First-principles data

With r2SCAN, we obtain for an O atom (bonded to 1 Ga and 2 Zn; 3.32 Å from the defect) at interstitial H (charge -1; as a hydroxyl; nearest metals Zn at 2.2 Å, Zn at 2.3 Å, Zn at 2.4 Å, Zn at 2.5 Å and Zn at 2.8 Å) in amorphous GaZnO_x (Ga/Zn = 1/1) (remark: such values missed their lab check; a learned potential made the glass; metals trap two of the electrons; includes a lasting rearrangement of the glass) a quadrupole coupling C_Q of ¹⁷O of 5.04 MHz and a field-gradient asymmetry η of 0.88.